TaBe3 (space group R-3m) was studied in r²SCAN, where its net moment equals 0.0 μB/atom. Ti3Sn11O7 (space group C2/m) was studied in r²SCAN, where its net moment equals 0.0 μB/atom.